Relaxed structures from a DFT study of CH3CHOH adsorbed on Ir(111) precovered with 7.8 CO per nm²

They can include metastable forms and reference structures, such as a clean host or a free molecule. Learned potentials proposed many of the starting structures, and made any amorphous part.

A slab (C10H5Ir96O9), relaxed in rev-vdW-DF2 with the first 64 atoms held:
120
Lattice="10.9144 0 0 -5.4572 9.4522 0 0 0 27.5" pbc="T T F"
Ir 1.364 0.788 6
Ir 4.093 0.788 6
Ir 6.822 0.788 6
Ir 9.55 0.788 6
Ir 0 3.151 6
Ir 2.729 3.151 6
Ir 5.457 3.151 6
Ir 8.186 3.151 6
Ir -1.364 5.514 6
Ir 1.364 5.514 6
Ir 4.093 5.514 6
Ir 6.822 5.514 6
Ir -2.729 7.877 6
Ir 0 7.877 6
Ir 2.729 7.877 6
Ir 5.457 7.877 6
Ir 0 0 8.228
Ir 2.729 0 8.228
Ir 5.457 0 8.228
Ir 8.186 0 8.228
Ir -1.364 2.363 8.228
Ir 1.364 2.363 8.228
Ir 4.093 2.363 8.228
Ir 6.822 2.363 8.228
Ir -2.729 4.726 8.228
Ir 0 4.726 8.228
Ir 2.729 4.726 8.228
Ir 5.457 4.726 8.228
Ir -4.093 7.089 8.228
Ir -1.364 7.089 8.228
Ir 1.364 7.089 8.228
Ir 4.093 7.089 8.228
Ir 0 1.575 10.456
Ir 2.729 1.575 10.456
Ir 5.457 1.575 10.456
Ir 8.186 1.575 10.456
Ir -1.364 3.938 10.456
Ir 1.364 3.938 10.456
Ir 4.093 3.938 10.456
Ir 6.822 3.938 10.456
Ir -2.729 6.301 10.456
Ir 0 6.301 10.456
Ir 2.729 6.301 10.456
Ir 5.457 6.301 10.456
Ir -4.093 8.665 10.456
Ir -1.364 8.665 10.456
Ir 1.364 8.665 10.456
Ir 4.093 8.665 10.456
Ir 1.364 0.788 12.684
Ir 4.093 0.788 12.684
Ir 6.822 0.788 12.684
Ir 9.55 0.788 12.684
Ir 0 3.151 12.684
Ir 2.729 3.151 12.684
Ir 5.457 3.151 12.684
Ir 8.186 3.151 12.684
Ir -1.364 5.514 12.684
Ir 1.364 5.514 12.684
Ir 4.093 5.514 12.684
Ir 6.822 5.514 12.684
Ir -2.729 7.877 12.684
Ir 0 7.877 12.684
Ir 2.729 7.877 12.684
Ir 5.457 7.877 12.684
Ir 6.836 2.349 14.881
Ir -1.362 2.357 14.95
Ir 1.351 2.36 14.883
Ir 4.102 2.367 14.881
Ir 0.003 4.721 14.89
Ir 2.747 4.731 14.909
Ir 5.451 4.727 14.896
Ir 8.19 4.711 14.872
Ir -1.352 7.104 14.88
Ir 1.382 7.097 14.903
Ir 6.802 7.093 14.898
Ir -2.732 9.45 14.883
Ir 0.013 9.443 14.896
Ir 2.738 9.444 14.949
Ir 5.451 9.448 14.944
Ir 4.088 7.078 14.96
Ir 2.744 1.587 17.02
Ir 5.444 1.563 17.025
Ir 1.372 3.926 17.031
Ir 6.836 3.927 17.031
Ir -2.697 6.296 17.004
Ir -0.02 6.311 17.03
Ir -4.053 8.65 17.086
Ir -1.418 8.672 17.207
Ir 0.06 1.592 17.29
Ir 8.155 1.606 17.27
Ir 4.112 3.876 17.275
Ir -1.351 3.995 17.301
Ir 2.695 6.257 17.277
Ir 5.51 6.267 17.273
Ir 1.309 8.661 17.273
Ir 4.107 8.657 17.257
C 0.293 1.75 19.113
C 7.952 1.792 19.098
C 4.278 3.665 19.099
C -1.343 4.395 19.103
C 2.492 6.005 19.096
C 5.867 6.138 19.064
C 1.117 8.563 19.1
C 4.179 8.64 19.099
O -3.495 8.65 19.243
C -2.011 8.743 19.242
H 3.126 1.37 19.658
H -3.767 7.842 19.725
H -1.629 7.832 19.728
C 3.746 0.541 20.033
H 4.797 0.844 19.971
O 7.819 1.92 20.241
O 4.414 3.545 20.242
O -1.339 4.675 20.227
O 2.369 5.822 20.233
O 6.156 6.118 20.195
O 0.44 1.879 20.254
O 0.997 8.484 20.25
O 4.237 8.619 20.256
H 3.489 0.393 21.097

A slab (C10H5Ir96O9), relaxed in rev-vdW-DF2 with the first 64 atoms held:
120
Lattice="10.9144 0 0 -5.4572 9.4522 0 0 0 27.5" pbc="T T F"
Ir 1.364 0.788 6
Ir 4.093 0.788 6
Ir 6.822 0.788 6
Ir 9.55 0.788 6
Ir 0 3.151 6
Ir 2.729 3.151 6
Ir 5.457 3.151 6
Ir 8.186 3.151 6
Ir -1.364 5.514 6
Ir 1.364 5.514 6
Ir 4.093 5.514 6
Ir 6.822 5.514 6
Ir -2.729 7.877 6
Ir 0 7.877 6
Ir 2.729 7.877 6
Ir 5.457 7.877 6
Ir 0 0 8.228
Ir 2.729 0 8.228
Ir 5.457 0 8.228
Ir 8.186 0 8.228
Ir -1.364 2.363 8.228
Ir 1.364 2.363 8.228
Ir 4.093 2.363 8.228
Ir 6.822 2.363 8.228
Ir -2.729 4.726 8.228
Ir 0 4.726 8.228
Ir 2.729 4.726 8.228
Ir 5.457 4.726 8.228
Ir -4.093 7.089 8.228
Ir -1.364 7.089 8.228
Ir 1.364 7.089 8.228
Ir 4.093 7.089 8.228
Ir 0 1.575 10.456
Ir 2.729 1.575 10.456
Ir 5.457 1.575 10.456
Ir 8.186 1.575 10.456
Ir -1.364 3.938 10.456
Ir 1.364 3.938 10.456
Ir 4.093 3.938 10.456
Ir 6.822 3.938 10.456
Ir -2.729 6.301 10.456
Ir 0 6.301 10.456
Ir 2.729 6.301 10.456
Ir 5.457 6.301 10.456
Ir -4.093 8.665 10.456
Ir -1.364 8.665 10.456
Ir 1.364 8.665 10.456
Ir 4.093 8.665 10.456
Ir 1.364 0.788 12.684
Ir 4.093 0.788 12.684
Ir 6.822 0.788 12.684
Ir 9.55 0.788 12.684
Ir 0 3.151 12.684
Ir 2.729 3.151 12.684
Ir 5.457 3.151 12.684
Ir 8.186 3.151 12.684
Ir -1.364 5.514 12.684
Ir 1.364 5.514 12.684
Ir 4.093 5.514 12.684
Ir 6.822 5.514 12.684
Ir -2.729 7.877 12.684
Ir 0 7.877 12.684
Ir 2.729 7.877 12.684
Ir 5.457 7.877 12.684
Ir 5.471 0.002 14.902
Ir 10.908 0.003 14.937
Ir 1.351 2.357 14.883
Ir 4.113 2.367 14.89
Ir 6.84 2.37 14.926
Ir 0.006 4.723 14.887
Ir 2.736 4.727 14.897
Ir 5.446 4.718 14.901
Ir 8.193 4.701 14.885
Ir -1.352 7.101 14.877
Ir 1.376 7.104 14.905
Ir 4.072 7.087 14.919
Ir 6.807 7.083 14.883
Ir -2.729 9.451 14.88
Ir 9.547 2.361 14.954
Ir 2.739 9.448 14.95
Ir 2.746 1.572 17.023
Ir 5.436 1.56 17.046
Ir 1.377 3.923 17.021
Ir -2.716 6.3 17.003
Ir -0.023 6.317 17.029
Ir 5.476 6.295 17.037
Ir -4.057 8.628 17.078
Ir 8.177 1.583 17.25
Ir -1.423 8.657 17.213
Ir 0.07 1.573 17.295
Ir 4.085 3.89 17.284
Ir -1.312 3.984 17.285
Ir 6.821 3.972 17.287
Ir 2.706 6.263 17.263
Ir 4.127 8.625 17.276
Ir 1.311 8.662 17.273
C 0.313 1.654 19.121
C 8.127 1.663 19.096
C 4.042 3.676 19.114
C -1.082 4.359 19.08
C 6.834 4.394 19.081
C 2.455 6.053 19.083
C 4.294 8.454 19.103
C 1.118 8.611 19.103
C -2.032 8.646 19.246
O -3.507 8.43 19.26
H -3.68 7.48 19.437
H 2.993 1.263 19.635
H -1.576 7.769 19.73
C 3.63 0.461 20.038
H 4.67 0.805 20.009
O -0.919 4.612 20.2
O 6.854 4.713 20.197
O 2.274 5.905 20.216
O 4.415 8.328 20.248
O 0.468 1.72 20.266
O 8.105 1.731 20.251
O 4.028 3.531 20.262
O 0.996 8.568 20.254
H 3.339 0.307 21.092

A slab (C10H5Ir96O9), relaxed in rev-vdW-DF2 with the first 64 atoms held:
120
Lattice="10.9144 0 0 -5.4572 9.4522 0 0 0 27.5" pbc="T T F"
Ir 1.364 0.788 6
Ir 4.093 0.788 6
Ir 6.822 0.788 6
Ir 9.55 0.788 6
Ir 0 3.151 6
Ir 2.729 3.151 6
Ir 5.457 3.151 6
Ir 8.186 3.151 6
Ir -1.364 5.514 6
Ir 1.364 5.514 6
Ir 4.093 5.514 6
Ir 6.822 5.514 6
Ir -2.729 7.877 6
Ir 0 7.877 6
Ir 2.729 7.877 6
Ir 5.457 7.877 6
Ir 0 0 8.228
Ir 2.729 0 8.228
Ir 5.457 0 8.228
Ir 8.186 0 8.228
Ir -1.364 2.363 8.228
Ir 1.364 2.363 8.228
Ir 4.093 2.363 8.228
Ir 6.822 2.363 8.228
Ir -2.729 4.726 8.228
Ir 0 4.726 8.228
Ir 2.729 4.726 8.228
Ir 5.457 4.726 8.228
Ir -4.093 7.089 8.228
Ir -1.364 7.089 8.228
Ir 1.364 7.089 8.228
Ir 4.093 7.089 8.228
Ir 0 1.575 10.456
Ir 2.729 1.575 10.456
Ir 5.457 1.575 10.456
Ir 8.186 1.575 10.456
Ir -1.364 3.938 10.456
Ir 1.364 3.938 10.456
Ir 4.093 3.938 10.456
Ir 6.822 3.938 10.456
Ir -2.729 6.301 10.456
Ir 0 6.301 10.456
Ir 2.729 6.301 10.456
Ir 5.457 6.301 10.456
Ir -4.093 8.665 10.456
Ir -1.364 8.665 10.456
Ir 1.364 8.665 10.456
Ir 4.093 8.665 10.456
Ir 1.364 0.788 12.684
Ir 4.093 0.788 12.684
Ir 6.822 0.788 12.684
Ir 9.55 0.788 12.684
Ir 0 3.151 12.684
Ir 2.729 3.151 12.684
Ir 5.457 3.151 12.684
Ir 8.186 3.151 12.684
Ir -1.364 5.514 12.684
Ir 1.364 5.514 12.684
Ir 4.093 5.514 12.684
Ir 6.822 5.514 12.684
Ir -2.729 7.877 12.684
Ir 0 7.877 12.684
Ir 2.729 7.877 12.684
Ir 5.457 7.877 12.684
Ir 2.748 0 14.937
Ir 5.456 0.005 14.898
Ir 4.101 2.348 14.949
Ir -1.349 2.363 14.88
Ir 1.391 2.36 14.906
Ir 6.808 2.358 14.881
Ir -2.728 4.724 14.883
Ir 0.011 4.726 14.876
Ir 2.74 4.722 14.941
Ir 5.447 4.723 14.91
Ir -1.367 7.107 14.881
Ir 1.385 7.089 14.879
Ir 6.819 7.091 14.906
Ir 2.737 9.437 14.878
Ir 5.469 9.428 14.896
Ir 4.113 7.082 14.966
Ir -0.016 1.571 17.014
Ir 8.216 1.596 17.025
Ir 6.889 3.916 17.039
Ir -2.678 6.253 17.037
Ir -0.01 6.29 17.014
Ir 1.379 8.658 17.027
Ir 1.313 3.942 17.093
Ir -1.351 3.923 17.192
Ir 4.109 3.931 17.248
Ir -4.078 8.644 17.231
Ir 2.711 1.575 17.275
Ir 5.538 1.567 17.284
Ir 2.687 6.316 17.285
Ir 5.508 6.267 17.266
Ir -1.314 8.613 17.277
Ir 4.07 8.701 17.297
C 5.907 1.579 19.095
C 2.453 1.678 19.083
C 4.056 3.948 19.09
C 5.842 6.039 19.07
C 2.416 6.449 19.107
C -1.073 8.408 19.096
C -4.059 8.598 19.079
C 3.918 9.076 19.097
C -0.814 3.771 19.219
O 0.637 4.096 19.255
H -0.904 2.713 19.52
H 1.089 3.489 19.882
H -1.492 5.721 19.904
O 6.155 1.601 20.226
O 2.219 1.804 20.218
O 3.989 3.96 20.246
H 8.306 4.367 20.229
C -1.55 4.662 20.19
O 6.066 5.878 20.195
O 2.249 6.56 20.246
O -0.909 8.279 20.235
O -4.039 8.568 20.234
O 3.816 9.333 20.223
H -1.127 4.554 21.204

A slab (C10H5Ir96O9), relaxed in rev-vdW-DF2 with the first 64 atoms held:
120
Lattice="10.9144 0 0 -5.4572 9.4522 0 0 0 27.5" pbc="T T F"
Ir 1.364 0.788 6
Ir 4.093 0.788 6
Ir 6.822 0.788 6
Ir 9.55 0.788 6
Ir 0 3.151 6
Ir 2.729 3.151 6
Ir 5.457 3.151 6
Ir 8.186 3.151 6
Ir -1.364 5.514 6
Ir 1.364 5.514 6
Ir 4.093 5.514 6
Ir 6.822 5.514 6
Ir -2.729 7.877 6
Ir 0 7.877 6
Ir 2.729 7.877 6
Ir 5.457 7.877 6
Ir 0 0 8.228
Ir 2.729 0 8.228
Ir 5.457 0 8.228
Ir 8.186 0 8.228
Ir -1.364 2.363 8.228
Ir 1.364 2.363 8.228
Ir 4.093 2.363 8.228
Ir 6.822 2.363 8.228
Ir -2.729 4.726 8.228
Ir 0 4.726 8.228
Ir 2.729 4.726 8.228
Ir 5.457 4.726 8.228
Ir -4.093 7.089 8.228
Ir -1.364 7.089 8.228
Ir 1.364 7.089 8.228
Ir 4.093 7.089 8.228
Ir 0 1.575 10.456
Ir 2.729 1.575 10.456
Ir 5.457 1.575 10.456
Ir 8.186 1.575 10.456
Ir -1.364 3.938 10.456
Ir 1.364 3.938 10.456
Ir 4.093 3.938 10.456
Ir 6.822 3.938 10.456
Ir -2.729 6.301 10.456
Ir 0 6.301 10.456
Ir 2.729 6.301 10.456
Ir 5.457 6.301 10.456
Ir -4.093 8.665 10.456
Ir -1.364 8.665 10.456
Ir 1.364 8.665 10.456
Ir 4.093 8.665 10.456
Ir 1.364 0.788 12.684
Ir 4.093 0.788 12.684
Ir 6.822 0.788 12.684
Ir 9.55 0.788 12.684
Ir 0 3.151 12.684
Ir 2.729 3.151 12.684
Ir 5.457 3.151 12.684
Ir 8.186 3.151 12.684
Ir -1.364 5.514 12.684
Ir 1.364 5.514 12.684
Ir 4.093 5.514 12.684
Ir 6.822 5.514 12.684
Ir -2.729 7.877 12.684
Ir 0 7.877 12.684
Ir 2.729 7.877 12.684
Ir 5.457 7.877 12.684
Ir 0.016 -0.001 14.879
Ir -1.364 2.361 14.883
Ir 1.375 2.362 14.875
Ir 4.104 2.358 14.942
Ir 6.812 2.36 14.91
Ir -0.003 4.744 14.881
Ir 2.749 4.725 14.879
Ir 8.183 4.728 14.905
Ir -1.345 7.088 14.937
Ir 1.363 7.094 14.898
Ir 4.102 7.074 14.878
Ir 6.834 7.065 14.896
Ir -2.702 9.449 14.906
Ir 0.008 9.437 14.949
Ir 2.715 9.447 14.881
Ir 5.477 4.718 14.966
Ir 8.254 1.552 17.039
Ir -1.314 3.89 17.036
Ir 1.355 3.927 17.014
Ir 2.744 6.295 17.026
Ir -4.109 8.66 17.014
Ir 4.123 8.684 17.024
Ir 2.677 1.579 17.093
Ir 0.012 1.56 17.191
Ir 5.473 1.567 17.248
Ir -2.712 6.28 17.231
Ir 6.873 3.904 17.266
Ir 4.051 3.952 17.285
Ir 0.052 6.249 17.277
Ir 5.435 6.337 17.296
Ir -1.382 8.664 17.276
Ir 1.446 8.655 17.283
C 5.421 1.579 19.09
C 7.2 3.676 19.071
C 3.783 4.084 19.108
C 0.297 6.047 19.095
C -2.687 6.229 19.078
C 5.288 6.709 19.098
C 1.818 8.668 19.094
C -1.646 8.766 19.083
C 0.547 1.414 19.22
O 1.998 1.732 19.256
H 0.451 0.357 19.525
H 2.449 1.119 19.877
H -0.124 3.369 19.9
O 5.355 1.587 20.246
H 9.666 2.021 20.222
C -0.188 2.311 20.186
O 7.419 3.516 20.197
O 3.618 4.193 20.248
O 0.465 5.92 20.234
O -2.661 6.196 20.234
O 5.189 6.963 20.225
O 2.068 8.691 20.224
O -1.884 8.893 20.217
H 0.231 2.203 21.202

A slab (C8Ir96O8), relaxed in rev-vdW-DF2 with the first 64 atoms held:
112
Lattice="10.9144 0 0 -5.4572 9.4522 0 0 0 27.5" pbc="T T F"
Ir 1.364 0.788 6
Ir 4.093 0.788 6
Ir 6.822 0.788 6
Ir 9.55 0.788 6
Ir 0 3.151 6
Ir 2.729 3.151 6
Ir 5.457 3.151 6
Ir 8.186 3.151 6
Ir -1.364 5.514 6
Ir 1.364 5.514 6
Ir 4.093 5.514 6
Ir 6.822 5.514 6
Ir -2.729 7.877 6
Ir 0 7.877 6
Ir 2.729 7.877 6
Ir 5.457 7.877 6
Ir 0 0 8.228
Ir 2.729 0 8.228
Ir 5.457 0 8.228
Ir 8.186 0 8.228
Ir -1.364 2.363 8.228
Ir 1.364 2.363 8.228
Ir 4.093 2.363 8.228
Ir 6.822 2.363 8.228
Ir -2.729 4.726 8.228
Ir 0 4.726 8.228
Ir 2.729 4.726 8.228
Ir 5.457 4.726 8.228
Ir -4.093 7.089 8.228
Ir -1.364 7.089 8.228
Ir 1.364 7.089 8.228
Ir 4.093 7.089 8.228
Ir 0 1.575 10.456
Ir 2.729 1.575 10.456
Ir 5.457 1.575 10.456
Ir 8.186 1.575 10.456
Ir -1.364 3.938 10.456
Ir 1.364 3.938 10.456
Ir 4.093 3.938 10.456
Ir 6.822 3.938 10.456
Ir -2.729 6.301 10.456
Ir 0 6.301 10.456
Ir 2.729 6.301 10.456
Ir 5.457 6.301 10.456
Ir -4.093 8.665 10.456
Ir -1.364 8.665 10.456
Ir 1.364 8.665 10.456
Ir 4.093 8.665 10.456
Ir 1.364 0.788 12.684
Ir 4.093 0.788 12.684
Ir 6.822 0.788 12.684
Ir 9.55 0.788 12.684
Ir 0 3.151 12.684
Ir 2.729 3.151 12.684
Ir 5.457 3.151 12.684
Ir 8.186 3.151 12.684
Ir -1.364 5.514 12.684
Ir 1.364 5.514 12.684
Ir 4.093 5.514 12.684
Ir 6.822 5.514 12.684
Ir -2.729 7.877 12.684
Ir 0 7.877 12.684
Ir 2.729 7.877 12.684
Ir 5.457 7.877 12.684
Ir 5.484 0 14.88
Ir 10.892 0.002 14.914
Ir 1.352 2.364 14.886
Ir 4.102 2.371 14.886
Ir 6.839 2.36 14.886
Ir 0.008 4.713 14.891
Ir 2.749 4.728 14.913
Ir 5.449 4.727 14.913
Ir 8.188 4.708 14.885
Ir -1.351 7.078 14.868
Ir 1.392 7.095 14.907
Ir 6.797 7.081 14.89
Ir -2.74 9.449 14.877
Ir -1.358 2.355 14.957
Ir 4.091 7.077 14.961
Ir 2.737 9.445 14.957
Ir 2.758 1.541 17.036
Ir 5.447 1.56 17.03
Ir 1.377 3.925 17.036
Ir 6.838 3.933 17.04
Ir -2.695 6.326 17.032
Ir -0.019 6.312 17.026
Ir -4.037 8.656 17.044
Ir -1.385 8.659 17.036
Ir 4.123 8.658 17.242
Ir 0.076 1.58 17.293
Ir 8.16 1.607 17.275
Ir 4.108 3.872 17.282
Ir -1.347 3.998 17.304
Ir 2.702 6.261 17.277
Ir 5.529 6.282 17.288
Ir 1.301 8.664 17.293
C 0.383 1.67 19.114
C 7.976 1.79 19.107
C 4.163 3.52 19.099
C -1.291 4.343 19.119
C 2.494 6.053 19.103
C 5.846 6.166 19.107
C 4.144 8.643 19.093
C 0.94 8.652 19.108
O 0.581 1.752 20.25
O 4.205 3.278 20.228
O 2.362 5.908 20.243
O 6.051 6.077 20.242
O 4.141 8.63 20.248
O 0.7 8.65 20.238
O 7.86 1.917 20.25
O -1.246 4.573 20.251
